{"formula": "LaCoBN", "sg": "P4/nmm, #129", "case": "(100) facet, 5.5 Å slab", "xc": "HSE06 hybrid DFT", "remark": "doubtful: it includes the strain energy of another functional's geometry", "surface energy [J/m2]": 2.00}
{"formula": "AgCd2AlSe4", "sg": "I-42m", "case": "(100) surface, 6.0 Å film", "xc": "PET-MAD-S 1.6 (machine-learned potential)", "surface energy [J/m2]": 0.57}
{"formula": "Ag2Cu3", "sg": "P4/mmm, #123", "case": "(100) facet, 9.8 Å slab", "xc": "HSE06 hybrid DFT", "remark": "doubtful: it includes the strain energy of another functional's geometry", "surface energy [J/m2]": 1.14}
{"formula": "Ta2MoCo", "sg": "P4/mmm, #123", "case": "(110) facet, 8.9 Å slab", "xc": "vdW-DF-C09", "remark": "doubtful: it includes the strain energy of another functional's geometry", "surface energy [J/m2]": 3.03}
{"formula": "Ta10W", "sg": "C2/m, #12", "case": "(001) facet, 6.2 Å slab", "xc": "EAM (force field)", "surface energy [J/m2]": 2.51}
{"formula": "Sc5Fe", "sg": "C2/m, #12", "case": "(100) facet, 10.2 Å slab", "xc": "r2SCAN meta-GGA", "surface energy [J/m2]": 1.10}
{"formula": "SrIn8", "sg": "I4/mmm, #139", "case": "(100) facet, 14.7 Å slab", "xc": "BEEF-vdW", "remark": "doubtful: it includes the strain energy of another functional's geometry", "surface energy [J/m2]": 0.43}
{"formula": "Y2Ta2C3", "sg": "C2/m, #12", "case": "(001) facet, 16.3 Å slab", "xc": "SevenNet-0 (machine-learned potential)", "surface energy [J/m2]": 1.26}
{"formula": "Pd6AlSn2", "sg": "P-62m, #189", "case": "(10-10) facet, 12.1 Å slab", "xc": "SevenNet-0 (machine-learned potential)", "surface energy [J/m2]": 1.03}
{"formula": "LaIrAl", "sg": "Pnma, #62", "case": "(010) facet, 4.2 Å slab", "xc": "r²SCAN+SOC", "remark": "doubtful: it includes the strain energy of another functional's geometry", "surface energy [J/m2]": 0.96}
{"formula": "Ga5NP3As", "sg": "R3m, #160", "case": "(11-20) facet, 5.6 Å slab", "xc": "r2SCAN meta-GGA", "surface energy [J/m2]": 0.75}
{"formula": "Ti2In5", "sg": "P4/mbm, #127", "case": "(100) facet, 5.0 Å slab", "xc": "HSE06 hybrid DFT", "remark": "doubtful: it includes the strain energy of another functional's geometry", "surface energy [J/m2]": 1.26}
{"formula": "LaAlWO6", "sg": "P312, #149", "case": "(11-20) facet, 7.6 Å slab", "xc": "DFT (PBEsol)", "surface energy [J/m2]": 1.28}
{"formula": "Ti2WCo3Ge3", "sg": "Amm2", "case": "(010) surface, 15.7 Å film", "xc": "r2SCAN meta-GGA", "remark": "doubtful", "surface energy [J/m2]": 2.19}
{"formula": "In3P2As", "sg": "Cc", "case": "(010) surface, 12.6 Å film", "xc": "DFT (PBEsol)", "surface energy [J/m2]": 0.62}
{"formula": "AuCoO2", "sg": "R-3m, #166", "case": "(11-20) facet, 10.0 Å slab", "xc": "HSE06 hybrid DFT", "remark": "doubtful: it includes the strain energy of another functional's geometry", "surface energy [J/m2]": 1.11}
{"formula": "Ta4NbW", "sg": "P4/mmm, #123", "case": "(101) facet, 9.3 Å slab", "xc": "MACE-MPA-0 (machine-learned potential)", "surface energy [J/m2]": 2.69}
{"formula": "Mn2AuN", "sg": "R-3m, #166", "case": "(11-20) facet, 4.3 Å slab", "xc": "PBEsol+SOC", "remark": "doubtful", "surface energy [J/m2]": 1.80}
{"formula": "HfS", "sg": "I41md", "case": "(110) surface, 11.9 Å film", "xc": "r2SCAN meta-GGA", "surface energy [J/m2]": 1.72}
{"formula": "TaPt8", "sg": "I4/mmm, #139", "case": "(110) facet, 17.7 Å slab", "xc": "HSE06 hybrid DFT", "remark": "doubtful: it includes the strain energy of another functional's geometry", "surface energy [J/m2]": 1.86}
{"formula": "Mn2ZrGe2", "sg": "I4/mmm", "case": "(100) surface, 7.5 Å film", "xc": "DFT-LDA", "remark": "doubtful: it includes the strain energy of another functional's geometry", "surface energy [J/m2]": 2.69}
{"formula": "Ti3SiC", "sg": "Pnma, #62", "case": "(001) facet, 5.9 Å slab", "xc": "PET-OMAD-S (machine-learned potential)", "surface energy [J/m2]": 2.30}
{"formula": "hexagonal perovskite RbCoCl3", "sg": "P63/mmc", "case": "(11-20) surface, 13.8 Å film", "xc": "HSE06 hybrid DFT", "remark": "doubtful: the reference from which the result counts may be unsound", "surface energy [J/m2]": 0.09}
{"formula": "LaInO3", "sg": "P63/mmc, #194", "case": "(10-10) facet, 13.2 Å slab", "xc": "r2SCAN meta-GGA", "surface energy [J/m2]": 0.80}